Formula, Symmetry, System, Method, Mean Bader charge per atom for 2 O atoms lying 2.9 Å from the defect center [e], Bader partial charge q on one oxygen atom lying 3.0 Å from the defect center [e], Bader partial charge q on one silicon atom lying 3.5 Å from the defect center [e], Bader partial charge q on one oxygen atom lying 4.2 Å from the defect center [e], Bader partial charge q on one silicon atom lying 4.3 Å from the defect center [e], Bader partial charge q on one oxygen atom lying 4.3 Å from the defect center [e]
α-quartz SiO2, P3_221, "silicon-site vacancy adjacent to hydrogen in an interstitial position, in the q = -3 charge state", r2SCAN, -1.62, -1.52, 3.20, -1.62, 3.25, -1.55